Calculated properties

According to B2GP-PLYP-D3(BJ)//ωB97X-D3(BJ), the gas-phase ion-pair formation e⁻ + Si(SiCl3)Cl2 → Si(SiCl3)Cl⁺ + Cl⁻ + e⁻ (remark: not checked against measurements) has a thermochemical threshold energy at 0 K of 8.36 eV. According to CCSD(T)//ωB97X-D3(BJ), the EI fragmentation SiCl2(NH3) + e⁻ → [NH3]⁺ + SiCl2 + 2e⁻ (gas phase) (remark: not checked against measurements) has a thermochemical threshold energy at 0 K of 10.97 eV.